Simulation summary

## monoclinic HfO2 (P21/c), Si on Hf's site next to interstitial H, charge +1, C1 symmetry, atom: the defect's H, with 1 O and 1 Hf as neighbours
DFT-r2SCAN results
Einstein wavenumber ν̃_E in the stiffest direction with the remaining atoms held fixed: 3178 1/cm
second-highest vibrational wavenumber from the single-atom partial Hessian (all other atoms frozen): 1068 1/cm
lowest principal Einstein frequency of the atom with the rest of the lattice held fixed: 793 1/cm

## α-quartz SiO2, defect pair of a B-for-Si substitution and an interstitial Cu atom, charge +1, C1 symmetry, atom: the defect's B, with 4 O and 1 Cu as neighbours
DFT-r2SCAN results
Einstein wavenumber ν̃_E in the stiffest direction with the remaining atoms held fixed: 1036 1/cm
second-highest vibrational wavenumber from the single-atom partial Hessian (all other atoms frozen): 814 1/cm
lowest principal Einstein frequency of the atom with the rest of the lattice held fixed: 597 1/cm

## beta-Si3N4 (P63/m), C on Si's site next to O on N's site, charge -1, C1 symmetry, atom: the defect's O, with 2 Si as neighbours
DFT-r2SCAN results
Einstein wavenumber ν̃_E in the stiffest direction with the remaining atoms held fixed: 924 1/cm
second-highest vibrational wavenumber from the single-atom partial Hessian (all other atoms frozen): 501 1/cm
lowest principal Einstein frequency of the atom with the rest of the lattice held fixed: 319 1/cm

## 4H-SiC (P63mc), B on Si's site next to interstitial H, 4H polytype, charge 0, C3v symmetry, atom: the defect's B, with 1 H and 3 C as neighbours
DFT-r2SCAN results
Einstein wavenumber ν̃_E in the stiffest direction with the remaining atoms held fixed: 723 1/cm
second-highest vibrational wavenumber from the single-atom partial Hessian (all other atoms frozen): 722 1/cm
lowest principal Einstein frequency of the atom with the rest of the lattice held fixed: 616 1/cm

## diamond cubic Si, defect pair of a substitutional Te impurity and an interstitial C atom, charge +2, C1 symmetry, atom: the defect's C, with 4 Si as neighbours
DFT-r2SCAN results
Einstein wavenumber ν̃_E in the stiffest direction with the remaining atoms held fixed: 767 1/cm
second-highest vibrational wavenumber from the single-atom partial Hessian (all other atoms frozen): 632 1/cm
lowest principal Einstein frequency of the atom with the rest of the lattice held fixed: 441 1/cm